First-principles data

SevenNet-0 (machine-learned potential) run on Ga4PAs2Sb (I-4, tetragonal) finished: B_0 = 56 GPa
DFT-LDA run on PtTeSe (P3m1, trigonal) (remark: doubtful: it relaxed to a cell whose proportions differ from the given one's by over 8%) finished: density of states within about 0.2 eV of the Fermi energy = 0.349 states/eV per atom, average band velocity magnitude at E_F = 5.326 10⁵ m/s
r²SCAN run on YNiHgGe2 (I-4m2, tetragonal) (remark: without LO-TO splitting) finished: maximum zone-center phonon frequency (no LO-TO splitting) = 272 cm-1
r²SCAN run on Ir2Ni (P-3m1, trigonal), +2% uniaxial strain parallel to [11-20] finished: atomic volume = 13.3 Å3/atom
GGA-PBEsol run on VSe (P63/mmc), +2% uniaxial strain along [0001], other dimensions held (remark: not the ground state) finished: density of states within about 0.2 eV of the Fermi energy = 0.977 states/eV per atom, average band velocity magnitude at E_F = 2.278 10⁵ m/s, spin polarisation near the Fermi level = 52.22 %, largest local spin magnetic moment μ_spin = 1.911 μB, E_strained − E_unstrained = 2.990 meV/atom, uniaxial stress (+ tensile, − compressive) = 2.845 GPa
GW (G0W0@r²SCAN) run on Be2Cd2ZnHgS6 (Cm, monoclinic), +1.5% shear, axes [100] and [010] finished: calculated band gap = 2.51 eV
GGA-PBEsol run on LuTaC2 (R-3m, rhombohedral) finished: B_0 = 235 GPa
vdW-DF-C09 run on MgZn4S3Te2 (Imm2, orthorhombic) finished: orientationally averaged effective hole mass (harmonic average) = 0.597 m_e
WC run on ScPdAg (Cmcm, orthorhombic), in the unit cell of ScPdZn finished: density of states within about 0.2 eV of the Fermi energy = 0.590 states/eV per atom
rev-vdW-DF2 run on TaNbInC (P-6m2, hexagonal) finished: density of states within about 0.2 eV of the Fermi energy = 0.425 states/eV per atom
DFT-LDA run on AgCuGa2 (I4/mmm, tetragonal) finished: density of states within about 0.2 eV of the Fermi energy = 0.325 states/eV per atom, average band velocity magnitude at E_F = 10.74 10⁵ m/s
GGA-PBEsol run on InGaNSb (Pmn2_1, orthorhombic) finished: atomic volume = 20.9 Å3/atom
EAM (force field) run on PtAl6 (C2/m, monoclinic) finished: atomic volume = 15.8 Å3/atom
GGA-PBEsol run on BaSc2Y (P4/mmm, tetragonal) finished: ρ_0λ within the basal plane = 11.07 10⁻¹⁶ Ω m², product of resistivity and electron mean free path along the c direction = 23.97 10⁻¹⁶ Ω m²
LDA+SOC run on Fr2NaTlF6 (Fm-3m) (remark: without LO-TO splitting) finished: maximum zone-center phonon frequency (no LO-TO splitting) = 458 cm-1
r²SCAN+D3(BJ) run on HfSn3SSe7 (P3m1) finished: lowest optical-branch frequency at the BZ center (negative for an imaginary mode) = 14.64 cm-1